First-principles data

At the a fit to the RPA's screening (on r2SCAN's bands) level, GaBe2LiSe4 in I-42m, No. 121 shows an inverse screening length of 1.22 Å⁻¹.

According to PBEsol, In11S16 in R-3m, No. 166 has a net magnetization of 0.00 μ_B/atom.

According to HSE06+D3, diarsenic trisulfide in Pnma, No. 62 has a net magnetization of 0.00 μ_B/atom.

At the r2SCAN+rVV10 level, the Zn2SrSb2(105) surface in I4/mmm, No. 139 shows an E_surf of 0.48 J/m^2.

According to r2SCAN, BiDy2PrCs4SeS7 in P3m1, No. 156 has a formation enthalpy of -1.82 eV per atom.

At the a model fitted to full electron-phonon transport (PBEsol, on bands fitted to HSE06's) level, YTlS2 in R-3m, No. 166 (carriers: both) shows a highest direction-averaged hole power factor (PF), modeled by a fit to full matrix elements of 2.9 μW/(cm K²).

At the HSE06 level, ScAsS4 in P-1, No. 2 shows a net magnetization of 0.00 μ_B/atom.

According to PBEsol, Ga9Cu37Si6 in R3m, No. 160 (wavelength: 633, thickness: 10) has a smallest principal value of ħω_p of 3.25 eV, a second-largest principal plasma energy ħω_p as a fraction of the largest of 0.98, a power reflection coefficient at 633 nm of 70 %, a plasmonic FOM (−Re ε/Im ε) at 633 nm of 0.56, a L* of 86 and an a* (CIE 1976 L*a*b*) of 0.00.

At the r2SCANh level, BeCN2 in I-4m2, No. 119 shows an electronic part of the relative permittivity (ε_el) of 3.41, a wavenumber of the lowest optical phonon at the Γ point of 371 cm⁻¹ and a highest zone-centre vibrational frequency including the LO shift of 2338 cm⁻¹.

According to r2SCAN, the CuNb2Ti(104) surface in P4/nmm, No. 129 has a vacuum work function of 4.39 eV.

At the r2SCAN+U level, FeMnCs6O6 in P21, No. 4 (remark: the magnetic order is undecided) shows a maximum magnetic moment on an individual atom of 3.68 μ_B, a μ_0M of 0.04 T and a FM stabilisation energy against the most favourable competing order of -50.4 meV per magnetic atom.

At the r2SCAN+D4 level, Sb2As4Te3 in P-3m1, No. 164 shows a modulus of rigidity (G) of 24 GPa and a Young's modulus of elasticity of 60 GPa.

According to r2SCAN+U, V3CrAl2O12 in C2/m, No. 12 has a modulus of rigidity (G) of 84 GPa and a Young's modulus of elasticity of 216 GPa.

According to r2SCAN, SnOs4Hf2Ge in R-3m, No. 166 has an average volume per atom of 16.0 Å3/atom.

According to r2SCAN, MoTlF4 in P21/c, No. 14 has an average volume per atom of 16.9 Å3/atom.

At the r2SCAN level, orthorhombic NbSrO3 shows a net magnetization of 0.00 μ_B/atom.

According to revTPSS, LaSrC4 in I41/amd, No. 141 has an average volume per atom of 17.6 Å3/atom.

According to TASK, TiMg2S4 in Imma, No. 74 has a calculated bandgap of 1.04 eV.

At the r2SCAN level, NbUO5 in P21/c, No. 14 shows a D_calc of 6.14 g/cm3 and a crystal binding energy relative to isolated atoms of 6.91 eV per atom.

According to HSE06 with spin-orbit coupling, Bi2Mg2Ba in P-3m1, No. 164 has an offset of the lowest direct bandgap above the fundamental bandgap (HSE06 hybrid functional with spin–orbit interaction) of 0.00 eV and a SOC-induced band gap narrowing (HSE06) of 0.64 eV.

According to r2SCAN, from the optical spectrum, Ta7Ca6N14 in R-3, No. 148 has an intraband plasma energy ħω_p of 3.45 eV.

At the r2SCAN level, VCuCs2Te4 in Pca21, No. 29 (temperature: 300) shows a c-axis lattice thermal conductivity at room temperature from the Boltzmann transport equation with r2SCAN of 0.21 W/mK.

According to r2SCAN, Th2ZnCsSbTe4 in I4/mcm, No. 140 has an average volume per atom of 33.9 Å3/atom.

At the HSE06+D3 level, Be2Mg3P2S2 in P-3m1, No. 164 shows a calculated bandgap of 2.00 eV.

According to PBEsol, with the gap widened to HSE06's, boron monoarsenide in P42/mnm, No. 136 (carriers: holes) has an optical dielectric constant ε_∞ with the gap opened to match HSE06 of 8.5 and a static dielectric constant ε_0 with a scissor correction to the HSE06 gap of 8.6.

According to AMSET without the carriers' screening of phonons (r2SCAN's bands fitted to HSE06's, with spin-orbit coupling), BiS2 in C2/m has a Fröhlich scattering fraction for electrons in the impurity-free crystal at 600 K of 95 %, a thermoelectric power factor (PF) anisotropy ratio, best/worst axis, with electron doping optimised for the best axis (AMSET, T = 600 K) of 6.3, an AMSET power factor at 600 K and optimal electron doping along the most favourable axis of 12.9 μW/(cm K²), an electrical conductivity at an electron concentration of 10¹⁹ cm⁻³ and 600 K (AMSET) of 26 S/cm and an electron mobility at n = 10¹⁹ cm⁻³ and 600 K (AMSET) of 16 cm² V⁻¹ s⁻¹.

At the r2SCAN+D4 level, the HfTe(001) surface in P4/nmm, No. 129 shows a vacuum work function of 3.45 eV.

At the Boltzmann equation in r2SCAN level, Zn2SeS in P-4m2, No. 115 (temperature: 300) shows a mean phonon thermal conductivity at room temperature calculated with the r2SCAN functional of 18.9 W/mK, a lattice contribution to the thermal conductivity along the least conducting axis at room temperature, calculated by solving the BTE with the r²SCAN functional of 17.05 W/mK, a lattice thermal conductivity anisotropy ratio κ_max/κ_min at room temperature (BTE, r2SCAN) of 1.16, an average relative linewidth ⟨Γ/ω⟩ at room temperature from the r2SCAN phonon Boltzmann equation of 1.35 % and an off-diagonal share of the lattice thermal conductivity at room temperature from r2SCAN Boltzmann transport of 0.42 %.

According to revTPSS, indium(II) oxide in I4/mmm, No. 139 has a net magnetization of 0.00 μ_B/atom.

Measurements on AlSb (phase not stated) find a bulk modulus of 59.3 GPa (298 K, cubic, from single-crystal elastic constants). According to r2SCAN+rVV10, AlSb in P-421m has a bulk modulus of 51 GPa.

At the r2SCAN+rVV10 level, RbGeH3 in R3m shows a modulus of rigidity (G) of 4 GPa and a Young's modulus of elasticity of 12 GPa.

At the HSE06 level, AlCdSbTe in R3m, No. 160 (NSP calculation) shows an average volume per atom of 32.1 Å3/atom.